Simulation summary

We ran Meep, on r2SCAN on NbO [Pm-3m] and found that its wire-grid extinction ratio (ER) at λ = 248 nm is 23.5 dB and its wire-grid polarizer transmittance at 248 nm is 44 %.

When Hg2In3 [I-43d] is calculated with r²SCAN, the hyperbolic bandwidth is 0.00 eV, the chroma is 1, the L* value is 93, the a* is 0.00, the b* value is 1 and the smallest eigenvalue of the plasma frequency tensor is 3.60 eV.

We ran r2SCAN+rVV10 on BaCdS₂ (101̄4) [R3̄m] and found that its surface energy per unit area is 0.4 J/m^2.

We ran GGA-PBEsol on Ac₂MgIn (331) [Fm3̄m] and found that its work function φ is 3.1 eV.

When Tm₁₁S₁₄ [Cm] is calculated with r²SCAN (remark: 4f moments left out), the net magnetization is 0.0 μB per atom.

When BeP₂ [C2/c] is calculated with r²SCAN, the mass density is 2.49 g/cm^3, the E_hull (compound itself excluded from the hull) is -217 meV/atom and the cohesive energy per atom is 3.92 eV/atom. When BeP2 (phase not stated) is measured, the density is 2.49 g/cm³.

When K₂Au [I4/mcm] is calculated with r²SCAN, the G is 6 GPa and the modulus of elasticity is 16 GPa.

When TlGdTi₂O₆ (001) [Pmc2₁] is calculated with r²SCAN (remark: may be polar), the surface energy per unit area is 1.8 J/m^2.

We ran HSE on BaCu₂O₄ [Fmmm] (temperature: 300) and found that its component of the lattice thermal conductivity tensor along c at 300 K (DFT-HSE06, BTE) is 4.61 W/m-K.

When CuScTe₂ [P3m1] is calculated with r²SCAN, the volume per atom is 26 A^3/atom.

We ran r²SCAN on W2CuAl4Si [Pmm2] and found that its mass density is 8.32 g/cm^3, its cohesive energy per atom is 4.98 eV/atom and its density of states at the Fermi energy is 0.242 per eV per atom.

We ran r²SCAN on PtSnS (110) [P2₁3] and found that its surface energy per unit area is 1.1 J/m^2.